Computed values

Task: estimate the HSE06 result for tetragonal Ti$_4$NbGa$_3$ (101) in I4/mcm, No. 140 (11.2 Å film).
Answer: density of states within about 0.2 eV of the Fermi energy 0.446 states/eV per atom, spin polarisation in the vicinity of the Fermi level 0.25 % and maximum site-projected spin moment 1.369 μB

Task: estimate the WC result for cubic IrSn$_2$ (311) in Fm$\bar{3}$m, No. 225 (5.7 Å film).
Answer: vacuum work function 4.5 eV

Q: What does optB86b-vdW give for Ga substituting for In (8-fold site) in Ca3Zn8In3 in C2/m (1 in 6) (remark: doubtful: it includes the strain energy of another functional's geometry)?
A: The energy of substitution is -0.1 eV.

Task: estimate the optB88-vdW result for monoclinic Pt$_2$Te$_3$ in C2/m, No. 12.
Answer: density of states within about 0.4 eV of the Fermi energy 0.324 states/eV per atom

Q: What does HSE06+D3(BJ) give for Nb substituting for Hf in Hf3TiS8 in R-3m (1 in 12) (remark: doubtful)?
A: The energy of substitution is 2.5 eV.

Q: What does SevenNet-l3i5+D3(BJ) (machine-learned potential) give for a Cl-on-O substitution (site 2 of 3) in alpha-BaZrP$_2$O$_8$ in C2/m, No. 12 (1 in 32)?
A: The energy of substitution is 2.5 eV.

Q: What does r²SCAN+rVV10 give for tetragonal CsPb$_2$F$_5$ in I4/mmm, No. 139?
A: The mean atomic volume is 19 Å³/atom.

Q: What does PBEsol give for tetragonal In$_2$AsBi (110) in I$\bar{4}$2d, No. 122 (6.9 Å film)?
A: The surface energy is 0.4 J m-2.

Q: What does HSE06 give for the (010) surface of ScGa2N3 in Cmc21 (8.6 Å film)?
A: The average distance from each atom to its closest neighbor is 1.912 Å, the film thickness (nucleus to nucleus) is 6.544 Å and the shortest interatomic distance is 1.810 Å.

Q: What does r²SCAN+rVV10 give for triclinic Mg$_4$ZnSTe$_3$Se in P1, No. 1?
A: The heat of formation is -1.1 eV/atom.

Task: estimate the HSE06 result for a neutral native Mg interstitial in monoclinic Mg$_3$Cd$_3$S$_4$Te$_2$ in Cm, No. 8 (36-atom cell, from the pure elements) (remark: doubtful: it includes the strain energy of another functional's geometry).
Answer: defect formation enthalpy ΔH$_f$ 1.3 eV

Task: estimate the HSE06 result for monoclinic BaRuCoO$_5$ (010) in C2/c, No. 15 (9.3 Å film) (remark: doubtful).
Answer: maximum site-projected spin moment 2.977 μB

Task: estimate the HISS result for tetragonal Ba$_4$In$_2$O (001) in I4$_1$/amd, No. 141 (7.6 Å film).
Answer: density of states within about 0.2 eV of the Fermi energy 0.875 states/eV per atom

Q: What does HISS give for a slab model of the (001) surface of Nb$_2$Cu (about 9 Å thick, with Zr for the outermost Nb)?
A: The calculated band gap E$_g$ is 0.0 eV.

Task: estimate the rev-vdW-DF2 result for Ba4PoI4 in C2/m.
Answer: density of states within about 0.2 eV of the Fermi energy 0.472 states/eV per atom

Task: estimate the r2SCAN result for orthorhombic Cr$_2$Co$_3$Ir$_3$ in Fmmm, No. 69 (remark: doubtful).
Answer: calculated band gap E$_g$ 0.0 eV